According to HSE06@PBE, SeTe3W2 (space group C2/m) has a calculated band gap of 1.22 eV.
According to PET-OMat-S (machine-learned potential), the neutral As vacancy in AlAsInSb (space group Pmm2) (32-atom cell, μi = μi(pure element)) has a formation energy of 2.70 eV.
At the PBEsol level, a tetragonal rutile vanadium dioxide(001) slab (4.2 Å slab) shows a surface energy of 1.64 J/m2.
At the PBE level, F substituting for O in manganese(II) oxide (MnO) (space group R-3m) (1/14 substitution) (remark: doubtful) shows a net spin moment of the cell of 0.001 μB and a largest spin moment on one atom of 4.006 μB.
According to PBE, the (010) surface of ZrTaMo (space group Cmmm) (13.9 Å film) has a mean distance to the nearest neighbour of 2.696 Å, a distance between the film's outermost nuclei of 11.46 Å and a shortest distance between two atoms of 2.585 Å.
According to rev-vdW-DF2, Ni substituting for Mn in H2MnO2 (space group C2/m) (1/6 substitution) has a lattice constant a of 5.689 Å, a lattice constant b of 3.279 Å, a lattice constant c of 4.603 Å, a mean distance from the doped site to its 6 nearest neighbours of 2.104 Å and a change in volume per atom of -2.193 %.
According to PBE, Hf substituting for Y in half-Heusler yttrium platinum antimonide (1/8 substitution) has a lattice constant a of 6.602 Å, a mean distance from the doped site to its 4 nearest neighbours of 2.691 Å and a change in volume per atom of -0.708 %.
According to HSE06, Mn substituting for Li (site 1 of 2) in beta-lithium phosphate (8.33% Mn-doped) has a calculated gap between filled and empty levels of 1.215 eV, a net spin moment of the cell of 4 μB and a largest spin moment on one atom of 3.596 μB.
According to PBE, Cd3ZnTe2Se2 (space group Cmm2) has a lattice constant a of 8.886 Å, a lattice constant b of 8.944 Å and a lattice constant c of 6.285 Å.
According to PBE+D3(BJ), a Ge2Sn(100) slab (space group C2/m) (slab thickness 18.9 Å, H-passivated) has an ionization energy of 4.32 eV.
At the PBE level, a BCoFe(010) slab (space group Ima2) (7.5 Å slab) shows a net magnetic moment of 1.08 μB/atom.
At the r²SCAN+D3(BJ) level, Si2Sn (space group P3m1) shows a calculated smallest direct gap of 0.349 eV.